DFT results

Within hybrid DFT (HSE06), Mg2Zr5O12 (magnesium zirconium oxide) in P1, No. 1 is found to have a calculated band gap of 5.62 eV.